First-principles data

| Formula | Symmetry | Theory | V/N [Å³/atom] |
|---|---|---|---|
| monoclinic ZnGa6Al intermetallic | Pm | r2SCAN+rVV10 | 18.7 |